Computed values

- BiFeSbO$_{6}$ in P$\bar{3}$, T = 300 K: r2SCAN+U κ$_{L}$ 5.7 W/m-K, lattice thermal conductivity without isotope scattering 5.7 W/m-K, polycrystalline lattice thermal conductivity (100 nm grain size) 3.5 W/m-K, lattice contribution to the thermal diffusivity 2.2 mm²/s, C$_{V}$ 2.57 MJ/(m³ K), anharmonic phonon linewidth as a percentage of phonon frequency (weighted by heat capacity) 1.5
- half-Heusler TiPtGe in F$\bar{4}$3m, T = 600 K: DFT-r2SCAN κ$_{L}$ 13 W/m-K, lattice thermal conductivity without isotope scattering 13 W/m-K, polycrystalline lattice thermal conductivity (100 nm grain size) 7.2 W/m-K, lattice contribution to the thermal diffusivity 5.5 mm²/s, C$_{V}$ 2.32 MJ/(m³ K), anharmonic phonon linewidth as a percentage of phonon frequency (weighted by heat capacity) 0.90
- GaVO$_{3}$ in Cmcm, T = 300 K: r2SCAN+U κ$_{L}$ along a 30 W/m-K, lattice contribution to the b-axis thermal conductivity 12 W/m-K, lattice thermal conductivity along the c axis 18 W/m-K
- spodiosite-type Ca$_{2}$(AsO$_{4}$)Cl, T = 300 K: DFT-r2SCAN κ$_{L}$ 2.3 W/m-K, lattice thermal conductivity without isotope scattering 2.3 W/m-K, polycrystalline lattice thermal conductivity (100 nm grain size) 2.0 W/m-K, lattice contribution to the thermal diffusivity 1.1 mm²/s, C$_{V}$ 2.12 MJ/(m³ K), anharmonic phonon linewidth as a percentage of phonon frequency (weighted by heat capacity) 2.7
- Ba$_{6}$SnNb$_{4}$O$_{18}$ in R$\bar{3}$m, T = 300 K: DFT-r2SCAN κ$_{L}$ 2.9 W/m-K, lattice thermal conductivity without isotope scattering 2.9 W/m-K, polycrystalline lattice thermal conductivity (100 nm grain size) 2.2 W/m-K, lattice contribution to the thermal diffusivity 1.2 mm²/s, C$_{V}$ 2.34 MJ/(m³ K), anharmonic phonon linewidth as a percentage of phonon frequency (weighted by heat capacity) 2.3
- Cd2Sn2As3P in C2, at 600 K: r2SCAN+rVV10 κ$_{L}$ 3.5 W/m-K, lattice thermal conductivity without isotope scattering 3.5 W/m-K, polycrystalline lattice thermal conductivity (100 nm grain size) 1.8 W/m-K, lattice contribution to the thermal diffusivity 2.4 mm²/s, C$_{V}$ 1.50 MJ/(m³ K), anharmonic phonon linewidth as a percentage of phonon frequency (weighted by heat capacity) 3.2
- magnesium hexafluorosilicate in R$\bar{3}$, T = 600 K: DFT-r2SCAN κ$_{L}$ 3.3 W/m-K, lattice thermal conductivity without isotope scattering 3.3 W/m-K, polycrystalline lattice thermal conductivity (100 nm grain size) 2.9 W/m-K, lattice contribution to the thermal diffusivity 0.98 mm²/s, C$_{V}$ 3.38 MJ/(m³ K), anharmonic phonon linewidth as a percentage of phonon frequency (weighted by heat capacity) 3.8
- MgBeS$_{2}$ in I$\bar{4}$2d, T = 600 K: DFT-r2SCAN κ$_{L}$ along a 11 W/m-K, lattice contribution to the b-axis thermal conductivity 11 W/m-K, lattice thermal conductivity along the c axis 9.4 W/m-K
- Y$_{2}$ScInS$_{6}$ in R3, T = 600 K: DFT-r2SCAN κ$_{L}$ along a 1.3 W/m-K, lattice contribution to the b-axis thermal conductivity 1.3 W/m-K, lattice thermal conductivity along the c axis 1.4 W/m-K
- CuZn(SO$_{4}$)$_{2}$ in P2$_{1}$/c, T = 600 K: DFT-r2SCAN κ$_{L}$ 1.6 W/m-K, lattice thermal conductivity without isotope scattering 1.6 W/m-K, polycrystalline lattice thermal conductivity (100 nm grain size) 1.5 W/m-K, lattice contribution to the thermal diffusivity 0.50 mm²/s, C$_{V}$ 3.10 MJ/(m³ K), anharmonic phonon linewidth as a percentage of phonon frequency (weighted by heat capacity) 5.9
- MnPS3 in P-31m, at 600 K: r2SCAN+rVV10 κ$_{L}$ along a 3.1 W/m-K, lattice contribution to the b-axis thermal conductivity 3.1 W/m-K, lattice thermal conductivity along the c axis 0.85 W/m-K
- Cs$_{2}$IrOCl$_{5}$ in Cmcm, T = 300 K: r2SCAN+rVV10 κ$_{L}$ along a 0.55 W/m-K, lattice contribution to the b-axis thermal conductivity 0.35 W/m-K, lattice thermal conductivity along the c axis 0.40 W/m-K